Computed values

tetragonal titanium oxide TiO2 (P4_2/mnm) (rutile-type structure, uniaxial tension along [001], other stresses relaxed) was studied in r2SCAN (remark: past the first instability in r2SCAN), where its distance between the Ti-O neighbours that the load stretches most (at 15% tensile strain) equals 2.087 Å, its distance between the Ti-O neighbours that the load stretches most (at 17.5% tensile strain) equals 2.113 Å, its distance between the Ti-O neighbours that the load stretches most (at 20% tensile strain) equals 2.140 Å, its distance between the Ti-O neighbours that the load stretches most (at 22.5% tensile strain) equals 2.168 Å, its distance between the Ti-O neighbours that the load stretches most (at 25% tensile strain) equals 2.197 Å and its distance between the Ti-O neighbours that the load stretches most (at 27.5% tensile strain) equals 2.226 Å.